Simulation summary

SCAN predicts that the (110) surface of chalcopyrite AgGaS2 (I-42d) (8.2 Å film) has an ionization potential of 6.2 eV.

PBE gives an atomically thin sheet of LaOBiSe2 an ionization potential of 5.3 eV.

PBEsol predicts that a (001)-oriented surface of stishovite (silica) (P4_2/mnm) (slab thickness = 4.0 Å) has an ionization potential of 6.9 eV. When SiO2 (amorphous) is measured, the ionisation energy is 9.4 eV.

r2SCAN predicts that the (101) surface of Mg4SiGe (P4/mmm) (14.5 Å film) has an ionization potential of 3.3 eV.

PBEsol gives the (11-20) surface of BaTaSbO6 (P312) (8.1 Å film) an ionization potential of 7.3 eV.

PBEsol predicts that an atomically thin sheet of Bi4Sb2Te7S2 has an ionization potential of 5.3 eV.

LDA gives a sheet of GeS2 an ionization potential of 5.4 eV.

PBE+D3(BJ) gives a sheet of 1T-HfSe2 (P-3m1) (2 layers) an ionization potential of 5.4 eV.

PBEsol gives a (100)-oriented surface of Mg4ZnO5 (C2/m) (slab thickness = 12.9 Å) an ionization potential of 4.3 eV.

PBEsol gives a (10-10)-oriented surface of Pb6SeTe5 (P-3m1) (slab thickness = 3.9 Å) an ionization potential of 4.5 eV.

PBEsol predicts that a (010)-oriented surface of SnPb2S3 (Immm) (slab thickness = 8.8 Å) has an ionization potential of 4.2 eV.

r2SCAN+D3(BJ) predicts that a (10-10)-oriented surface of mercury sulfide (P6_3mc) (slab thickness = 7.4 Å) has an ionization potential of 5.8 eV. Experiment gives HgS (phase not stated) an ionisation energy of 5.9 eV (photoelectric threshold).